{"compound": "amorphous InGaZnO4 of low density (4.75 g/cm³)", "system": "O atom (bonded to 2 In and 1 Ga at 1.82 to 2.16 Å), defect-free, quenched sample 2", "method": "r2SCAN with semicore states", "remark": "such values missed their lab check; a learned potential made the glass", "quadrupole coupling C_Q of ¹⁷O [MHz]": 5.24}